Relaxed structures from a DFT study of Ga on P's site at the In core of the 90° Shockley partial in InP (F-43m)

They can include metastable forms and reference structures, such as a clean host or a free molecule. Learned potentials proposed many of the starting structures, and made any amorphous part.

The defect in the dipole's cell (GaIn288P287), relaxed in r2SCAN:
576
Lattice="20.4103 -20.5032 0.021 22.9027 20.5032 -0.0398 0 0 16.707" pbc="T T T"
P 11.425 -10.69 0.019
P 21.138 -7.256 0.008
P 28.307 -7.252 0.006
In 8.978 -6.433 0.029
In 23.546 -6.389 0.005
In 30.709 -6.425 0.027
P 8.899 -3.904 0.03
P 30.788 -3.859 0.011
P 37.709 -3.929 -0.006
P 16.482 -3.842 -0.002
P 23.694 -3.828 0.003
In 18.925 -2.983 0.003
In 26.101 -2.955 -0.006
P 36.889 2.929 -0.015
P 7.924 3.048 0.025
P 22.059 2.991 -0.007
P 14.99 3.109 -0.005
In 17.365 3.907 0.001
In 24.478 3.864 -0.012
P 31.885 6.349 0.034
P 17.438 6.449 0.011
P 24.593 6.418 -0.007
In 34.312 7.234 -0.012
In 12.661 7.264 -0.011
In 19.83 7.288 -0.001
In 27.016 7.259 -0.003
P 12.656 9.804 -0.007
P 19.848 9.839 0.004
P 27.053 9.818 -0.011
In 15.05 10.632 0.036
In 22.245 10.703 -0.012
In 29.475 10.668 0.001
P 29.451 13.226 -0.025
P 22.205 13.263 -0.021
In 17.404 14.027 -0.006
In 31.868 3.773 0.109
P 15.017 13.18 0.089
In 8.113 0.466 0.217
In 14.544 0.596 0.224
In 33.193 -3.086 0.287
P 33.942 -0.617 0.898
In 12.08 0.596 1.521
P 36.017 -0.632 1.733
In 12.686 -6.324 2.045
P 12.782 -3.748 1.963
P 30.049 -0.496 2.008
In 25.375 0.449 1.995
In 40.896 0.445 2.002
P 11.427 3.045 2.035
In 9.059 7.304 2.046
P 20.865 16.65 2.045
In 23.256 17.519 2.026
P 22.906 20.07 1.976
P 17.639 -17.512 2.073
In 20.05 -16.652 2.073
P 19.919 -14.096 2.083
P 27.071 -14.012 2.084
In 15.034 -13.272 2.09
In 22.32 -13.227 2.087
P 15.04 -10.693 2.09
P 22.286 -10.671 2.089
P 29.45 -10.659 2.086
In 31.863 -9.891 2.095
In 10.227 -9.799 2.12
In 17.465 -9.824 2.093
In 24.683 -9.805 2.091
P 31.852 -7.353 2.096
P 17.518 -7.256 2.103
P 24.721 -7.251 2.092
P 10.255 -7.224 2.116
In 19.943 -6.398 2.097
In 27.122 -6.412 2.09
P 27.229 -3.854 2.081
P 5.243 -3.813 2.077
P 20.096 -3.836 2.104
In 36.526 -3.143 2.097
In 22.519 -2.959 2.086
In 29.626 -3.037 2.095
In 7.676 -2.928 2.114
In 15.293 -2.937 2.077
P 15.905 -0.446 2.142
P 22.93 -0.419 2.063
In 4.787 0.427 2.092
In 18.273 0.427 2.12
P 4.391 2.983 2.062
P 18.497 2.985 2.089
P 25.7 2.994 2.064
In 35.552 3.709 2.072
In 28.158 3.82 2.072
In 13.785 3.948 2.066
In 20.89 3.857 2.088
In 6.735 3.952 2.062
P 35.514 6.304 2.063
P 21.002 6.414 2.088
P 28.241 6.386 2.079
P 13.844 6.482 2.094
In 30.677 7.228 2.128
In 16.248 7.269 2.103
In 23.403 7.283 2.084
P 16.253 9.815 2.12
P 23.441 9.842 2.079
P 30.71 9.805 2.09
In 18.644 10.668 2.095
In 25.853 10.7 2.074
P 18.6 13.22 2.092
P 25.824 13.262 2.061
In 20.988 14.093 2.069
In 28.243 14.129 2.058
In 34.234 -6.537 2.224
P 33.037 2.878 2.247
P 34.176 -3.999 2.409
P 7.219 -0.4 2.382
In 32.356 0.412 2.647
P 12.336 -0.427 3.895
P 39.594 -0.437 4.021
In 28.825 0.427 4.041
In 37.109 0.419 3.976
In 11.651 -2.895 4.102
P 3.529 -0.452 4.128
P 26.435 -0.432 4.136
In 1.132 0.432 4.123
P 14.924 2.973 4.136
P 36.86 2.96 4.138
P 7.875 3.12 4.147
In 39.299 3.833 4.115
In 10.264 3.953 4.124
P 10.255 6.495 4.13
P 29.518 13.308 4.144
In 24.588 14.093 4.146
P 24.452 16.648 4.125
In 19.657 17.525 4.12
P 21.226 -17.519 4.169
In 23.622 -16.654 4.168
P 16.282 -14.11 4.171
P 23.501 -14.098 4.175
In 18.701 -13.248 4.168
In 25.886 -13.219 4.185
P 11.433 -10.706 4.197
P 18.679 -10.687 4.175
P 25.848 -10.671 4.183
In 28.248 -9.856 4.177
In 13.842 -9.782 4.174
In 21.089 -9.821 4.177
P 21.14 -7.262 4.18
P 28.25 -7.316 4.18
P 13.874 -7.2 4.164
In 30.665 -6.588 4.19
In 16.318 -6.369 4.192
In 23.543 -6.389 4.176
In 9.043 -6.254 4.185
P 30.647 -4.066 4.168
P 37.719 -3.901 4.198
P 16.439 -3.805 4.21
P 23.684 -3.833 4.174
P 9.081 -3.647 4.188
In 3.956 -2.993 4.154
In 18.901 -2.961 4.191
In 26.091 -2.979 4.167
In 14.725 0.399 4.225
In 21.781 0.442 4.188
P 29.353 2.945 4.183
P 22.078 2.992 4.171
In 17.31 3.834 4.173
In 24.497 3.859 4.157
P 31.881 6.34 4.24
P 17.409 6.392 4.188
P 24.613 6.421 4.165
In 34.316 7.215 4.16
In 12.654 7.296 4.179
In 19.804 7.252 4.177
In 27.034 7.28 4.163
P 12.645 9.835 4.181
P 19.833 9.808 4.178
P 27.084 9.848 4.158
In 15.056 10.618 4.215
In 22.229 10.679 4.168
In 29.508 10.727 4.166
P 22.185 13.235 4.158
In 17.405 14.046 4.185
P 19.351 -0.428 4.254
In 31.85 3.763 4.33
P 15.036 13.158 4.266
In 8.361 0.605 4.436
In 32.934 -3.124 4.488
P 32.256 -0.637 5.125
In 10.855 0.603 5.667
P 30.177 -0.63 5.949
P 36.137 -0.505 6.123
In 40.819 0.429 6.128
P 5.21 -3.852 6.239
In 29.588 -3.124 6.241
In 7.624 -2.935 6.245
In 4.614 0.43 6.246
P 4.379 2.989 6.24
P 11.433 3.052 6.185
In 6.747 3.908 6.247
In 13.822 3.863 6.236
In 28.123 3.853 6.245
P 13.836 6.419 6.248
P 35.567 6.384 6.246
In 9.059 7.293 6.224
In 25.849 10.679 6.247
P 25.81 13.238 6.234
In 20.981 14.091 6.243
In 28.226 14.098 6.226
P 20.844 16.649 6.216
In 23.234 17.517 6.211
P 22.843 20.066 6.161
P 17.6 -17.522 6.251
In 20.016 -16.659 6.252
P 19.899 -14.102 6.263
P 27.074 -14.046 6.276
In 15.078 -13.231 6.262
In 22.305 -13.243 6.262
P 15.061 -10.665 6.258
P 22.275 -10.683 6.268
P 29.449 -10.665 6.266
In 31.856 -9.871 6.293
In 10.224 -9.784 6.274
In 17.484 -9.816 6.264
In 24.668 -9.806 6.265
P 17.536 -7.256 6.265
P 24.705 -7.256 6.269
P 31.85 -7.331 6.302
P 10.241 -7.198 6.27
In 19.955 -6.396 6.268
In 27.11 -6.44 6.272
In 12.677 -6.31 6.269
P 27.193 -3.887 6.267
P 20.106 -3.84 6.269
P 12.746 -3.725 6.283
In 36.519 -3.052 6.271
In 22.527 -2.967 6.267
In 15.247 -2.916 6.316
P 6.969 -0.454 6.308
P 22.933 -0.427 6.282
In 18.106 0.433 6.331
In 25.344 0.464 6.255
P 18.476 2.977 6.269
P 25.68 3.007 6.259
In 20.881 3.842 6.258
In 35.647 3.827 6.27
P 20.997 6.401 6.263
P 28.231 6.412 6.26
In 16.23 7.249 6.277
In 23.401 7.267 6.253
In 30.664 7.258 6.302
P 16.245 9.797 6.301
P 23.437 9.826 6.254
P 30.705 9.83 6.262
In 18.638 10.648 6.266
P 18.601 13.199 6.264
In 34.244 -6.528 6.368
P 33.223 2.932 6.427
P 34.201 -3.984 6.483
P 15.646 -0.377 6.458
In 33.855 0.458 6.814
P 10.557 -0.44 8.025
In 29.125 0.435 8.192
In 37.37 0.395 8.162
P 21.213 -17.522 8.34
In 23.607 -16.653 8.341
P 23.505 -14.091 8.348
In 25.881 -13.175 8.339
P 13.9 -7.234 8.335
P 37.704 -3.931 8.349
P 8.86 -3.828 8.348
In 3.973 -2.99 8.337
In 26.102 -2.954 8.349
In 11.272 -2.909 8.267
P 39.756 -0.458 8.267
P 26.636 -0.427 8.266
In 1.09 0.425 8.324
In 8.172 0.422 8.333
P 36.883 2.925 8.34
P 7.929 2.996 8.307
P 29.389 2.974 8.31
In 39.296 3.847 8.316
In 10.282 3.919 8.268
In 24.475 3.864 8.346
P 24.593 6.418 8.35
P 10.249 6.461 8.305
In 34.315 7.228 8.335
In 12.655 7.257 8.331
P 12.65 9.798 8.344
P 27.055 9.821 8.343
In 22.238 10.69 8.342
P 22.189 13.247 8.333
P 29.446 13.237 8.326
In 17.4 14.025 8.348
In 24.595 14.099 8.323
P 24.462 16.655 8.301
In 19.653 17.49 8.315
P 16.283 -14.098 8.357
In 18.701 -13.238 8.355
P 11.431 -10.697 8.358
P 18.677 -10.677 8.358
P 25.868 -10.629 8.35
In 13.848 -9.806 8.351
In 21.088 -9.813 8.354
In 28.278 -9.812 8.353
P 21.138 -7.254 8.361
P 28.307 -7.257 8.36
In 8.96 -6.386 8.357
In 16.338 -6.397 8.358
In 23.545 -6.386 8.361
In 30.708 -6.428 8.38
P 30.789 -3.862 8.364
P 16.485 -3.842 8.361
P 23.694 -3.827 8.358
In 18.926 -2.983 8.364
P 3.506 -0.454 8.352
P 19.321 -0.444 8.387
In 21.734 0.443 8.352
P 22.055 2.99 8.356
P 14.987 3.095 8.351
In 17.363 3.894 8.361
P 31.886 6.348 8.385
P 17.435 6.439 8.365
In 19.827 7.279 8.353
In 27.016 7.261 8.352
P 19.842 9.83 8.358
In 15.045 10.629 8.389
In 29.477 10.675 8.354
P 15.013 13.177 8.443
In 31.869 3.771 8.461
In 33.194 -3.089 8.64
In 14.509 0.586 8.59
P 33.942 -0.619 9.25
In 11.992 0.612 9.829
P 36.015 -0.633 10.091
P 12.753 -3.71 10.297
In 6.729 3.938 10.337
P 17.629 -17.511 10.432
In 20.038 -16.648 10.435
P 19.914 -14.093 10.438
P 27.071 -14.026 10.411
In 15.033 -13.273 10.446
In 22.314 -13.223 10.431
P 15.04 -10.693 10.445
P 22.284 -10.669 10.439
P 29.45 -10.673 10.438
In 31.861 -9.896 10.447
In 10.228 -9.806 10.448
In 17.465 -9.826 10.449
In 24.683 -9.807 10.446
P 24.722 -7.253 10.445
P 10.255 -7.231 10.418
In 27.123 -6.414 10.443
In 12.676 -6.298 10.389
P 27.23 -3.856 10.434
P 5.225 -3.828 10.442
In 22.52 -2.963 10.443
In 29.628 -3.038 10.448
In 15.274 -2.939 10.427
P 30.052 -0.498 10.359
P 22.934 -0.423 10.423
In 4.72 0.416 10.417
In 25.377 0.447 10.35
In 40.859 0.444 10.381
P 4.386 2.978 10.399
P 25.701 2.992 10.42
P 11.414 3.067 10.36
In 35.551 3.709 10.427
In 20.875 3.849 10.448
In 28.158 3.819 10.425
In 13.778 3.956 10.406
P 35.513 6.303 10.415
P 20.993 6.406 10.445
P 28.24 6.385 10.432
P 13.836 6.486 10.442
In 9.063 7.288 10.391
In 23.395 7.275 10.44
P 23.435 9.834 10.434
P 30.71 9.803 10.44
In 18.639 10.662 10.448
In 25.847 10.691 10.43
P 18.594 13.215 10.446
P 25.816 13.252 10.417
In 20.981 14.085 10.425
In 28.234 14.114 10.419
P 20.854 16.642 10.404
In 23.245 17.511 10.395
P 22.853 20.057 10.384
P 31.85 -7.358 10.45
P 17.52 -7.26 10.459
In 19.944 -6.402 10.452
P 20.097 -3.842 10.462
In 36.525 -3.145 10.453
In 7.657 -2.963 10.483
P 7.18 -0.416 10.489
In 18.203 0.421 10.502
P 18.477 2.975 10.456
In 30.677 7.225 10.479
In 16.243 7.266 10.452
P 16.248 9.811 10.472
In 34.232 -6.54 10.578
P 15.809 -0.437 10.553
P 33.037 2.877 10.6
P 34.174 -4.001 10.763
In 32.357 0.411 10.999
P 12.035 -0.358 12.289
In 37.101 0.421 12.341
In 11.605 -2.896 12.444
P 39.581 -0.439 12.403
In 28.829 0.426 12.392
P 21.24 -17.516 12.516
In 23.627 -16.623 12.502
P 16.281 -14.109 12.527
P 23.503 -14.075 12.517
In 18.701 -13.248 12.527
In 25.9 -13.232 12.529
P 11.428 -10.702 12.539
P 18.679 -10.688 12.531
P 25.855 -10.681 12.531
In 28.253 -9.86 12.528
In 13.835 -9.775 12.523
In 21.09 -9.825 12.531
P 21.141 -7.267 12.534
P 28.252 -7.319 12.533
P 13.863 -7.189 12.508
In 30.666 -6.589 12.544
In 16.312 -6.37 12.543
In 23.544 -6.394 12.531
In 9.05 -6.337 12.508
P 30.647 -4.066 12.521
P 9.103 -3.766 12.479
P 23.687 -3.839 12.527
In 3.98 -2.986 12.543
In 18.892 -2.97 12.544
In 26.092 -2.981 12.52
P 3.566 -0.439 12.511
P 26.442 -0.436 12.487
In 1.163 0.435 12.484
In 21.769 0.437 12.539
P 29.355 2.944 12.536
P 14.872 2.968 12.492
P 22.072 2.987 12.526
P 36.858 2.963 12.496
P 7.87 3.208 12.46
In 17.274 3.821 12.533
In 39.298 3.835 12.476
In 10.292 3.947 12.469
In 24.492 3.854 12.511
P 17.392 6.382 12.542
P 24.608 6.415 12.519
P 10.256 6.487 12.485
In 19.79 7.245 12.532
In 34.315 7.218 12.51
In 12.653 7.295 12.533
In 27.029 7.271 12.517
P 12.644 9.833 12.535
P 19.827 9.802 12.532
P 27.076 9.837 12.513
In 22.224 10.676 12.523
In 29.5 10.709 12.52
P 22.186 13.235 12.512
P 29.51 13.283 12.498
In 17.404 14.043 12.541
In 24.591 14.097 12.505
P 24.469 16.654 12.484
In 19.654 17.524 12.48
P 37.717 -3.904 12.554
P 16.428 -3.808 12.558
P 19.336 -0.436 12.603
In 14.522 0.409 12.597
In 8.035 0.697 12.589
P 31.881 6.34 12.591
In 15.055 10.615 12.569
P 15.035 13.155 12.62
In 31.851 3.764 12.683
In 32.934 -3.124 12.842
P 32.256 -0.636 13.479
P 30.177 -0.63 14.302
In 10.627 0.542 14.26
P 36.131 -0.505 14.483
In 40.848 0.434 14.49
In 4.886 0.562 14.472
P 22.881 20.077 14.527
P 17.617 -17.518 14.604
In 20.038 -16.662 14.607
P 19.908 -14.103 14.617
P 27.092 -14.031 14.631
In 15.076 -13.228 14.616
In 22.312 -13.24 14.618
P 15.056 -10.662 14.607
P 22.278 -10.682 14.622
P 29.456 -10.66 14.62
In 31.861 -9.866 14.649
In 10.226 -9.797 14.629
In 17.481 -9.817 14.617
In 24.675 -9.815 14.616
P 17.532 -7.258 14.616
P 24.708 -7.263 14.622
P 10.242 -7.219 14.624
In 19.954 -6.402 14.621
In 27.111 -6.441 14.624
In 12.668 -6.307 14.617
P 5.276 -3.855 14.593
P 27.194 -3.888 14.62
P 20.105 -3.847 14.618
P 12.73 -3.718 14.625
In 29.588 -3.123 14.594
In 36.519 -3.051 14.626
In 7.768 -3.021 14.571
In 22.526 -2.972 14.617
P 22.941 -0.433 14.621
In 25.349 0.461 14.603
P 11.354 3.007 14.569
P 18.463 2.973 14.617
P 25.682 3.003 14.61
P 4.382 3.064 14.58
In 13.772 3.831 14.602
In 20.871 3.839 14.608
In 28.124 3.85 14.597
In 35.645 3.834 14.626
In 6.766 3.924 14.64
P 13.812 6.395 14.607
P 20.991 6.399 14.615
P 28.23 6.407 14.613
P 35.563 6.392 14.601
In 16.212 7.233 14.632
In 9.075 7.299 14.587
In 23.396 7.265 14.605
P 23.433 9.824 14.607
P 30.704 9.823 14.617
In 18.634 10.644 14.62
In 25.846 10.678 14.601
P 18.604 13.197 14.618
P 25.814 13.237 14.588
In 20.984 14.094 14.597
In 28.233 14.099 14.584
P 20.856 16.654 14.57
In 23.249 17.526 14.566
P 31.852 -7.328 14.657
In 34.246 -6.526 14.723
In 15.232 -2.92 14.665
Ga 7.307 -0.523 14.739
In 18.07 0.429 14.662
In 30.664 7.253 14.656
P 16.239 9.786 14.655
P 34.2 -3.983 14.838
P 15.596 -0.374 14.771
P 33.223 2.934 14.782
In 33.852 0.46 15.171
In 29.124 0.434 16.546
In 37.375 0.399 16.513
P 10.511 -0.506 16.6
P 39.762 -0.457 16.615
P 3.708 -0.389 16.611
P 26.635 -0.427 16.618
In 1.235 0.425 16.643
P 24.506 16.686 16.649
P 21.241 -17.528 16.691
In 23.624 -16.636 16.711
P 16.285 -14.096 16.707
P 23.515 -14.077 16.707
In 18.705 -13.238 16.708
In 25.895 -13.177 16.703
P 18.677 -10.677 16.711
P 25.874 -10.63 16.706
In 13.845 -9.807 16.703
In 21.09 -9.816 16.71
In 28.28 -9.806 16.706
P 13.896 -7.237 16.681
In 16.334 -6.397 16.707
In 4.028 -2.952 16.659
In 11.292 -2.958 16.663
P 19.336 -0.446 16.697
In 21.744 0.444 16.685
P 29.389 2.974 16.664
In 39.304 3.849 16.666
In 10.279 3.936 16.677
P 10.257 6.477 16.675
In 24.613 14.124 16.673
In 19.658 17.492 16.665
